DFT results

Formula & Symmetry & Case & Theory & Remark & Work function [eV] \\
\hline
Sc4Ir2Si (10-11) & R-3m & 15.4-Å-thick slab & vdW-DF-cx & - & 2.2 \\
WSi2C3 (100) & Imm2 & 6.1-Å-thick slab & EV93 & - & 4.2 \\
RhPtCu2 (11-20) & R3m & 6.6-Å-thick slab & PBEsol & - & 4.8 \\
Fe3Sn & - & thin (10-10)-oriented layer, t ≈ 9 Å, outermost Sn atoms replaced with Pb & HSE06 & doubtful & 4.3 \\
HfAuAg (110) & P4/mmm & 9.9-Å-thick slab & r2SCAN & - & 4.5 \\
CaVO3 & - & thin (100)-oriented layer, t ≈ 8 Å, outermost O atoms replaced with Se & PBEsol & - & 4.8 \\
Ni2SnSb & - & thin (010)-oriented layer, roughly 10 angstroms thick, using the ordered phase's crystallographic axes, outermost tin atoms replaced by gold & r2SCAN & - & 4.8 \\
CeC2 (cerium dicarbide) & - & thin (110)-oriented layer, t ≈ 10 Å, outermost Ce atoms replaced with Sr & PBEsol & - & 2.4 \\
Fe2PdNi (100) & I4/mmm & 3.6-Å-thick slab & HSEsol & - & 4.4 \\
BaAu4As2 & C2/m & (100) surface, 4.0 Å film & HISS & doubtful & 3.9 \\
TiPd & - & thin (100)-oriented layer, thickness: approx. 11 Å & r2SCAN & - & 4.2 \\
VNi5 (100) & Cmmm & 3.5-Å-thick slab & HSE06 & - & 4.8 \\
BaSbAs & P21/m & (010) surface, 4.3 Å film & r2SCAN+SOC & - & 3.9 \\
MgSc2Ir & Fm-3m & (110) surface, 7.0 Å film & v2-sregTM & - & 4.0 \\
Co5Al (10-10) & P-62m & 11.2-Å-thick slab & HSE06 & doubtful: the cells may be in different spin or electronic states, so their differences needn't come from the stated change & 4.4 \\
Ca3Ag2Zn (100) & Cmmm & 7.7-Å-thick slab & rev-vdW-DF2 & - & 3.1 \\